[RPBE//rev-vdW-DF2] SiH3 adsorbed on the silicon-terminated (021) face of the C49 polymorph of TiSi2 (a axis shortest, b axis longest) (remark: the same calculation in rev-vdW-DF2 missed its lab check): energy of formation from SiH4(g) and H2(g) = -0.44 eV
[RPBE//rev-vdW-DF2] reaction Ti(N(CH3)2)3(Cp)* → Ti(CH3NCH2)(N(CH3)2)2(Cp)* + H* on Al-terminated γ-TiAl(110) (remark: this method puts whole depositions too far uphill): reaction energy at infinite separation of the adsorbed species = 0.33 eV